Calculated properties

SiH2Cl2 adsorbed on Ni-terminated δ-Ni2Si(100) (axes b < a < c) precovered with 2.9 CH2CHCH2 per nm², 1.05 nm² cell
functional: rev-vdW-DF2
remark: this method missed its lab check on clean surfaces; the layer rearranges into a higher form than its reference, and a lower one may exist; it may split as it lands
change in adsorption energy from the clean surface (positive if weaker): 0.56 eV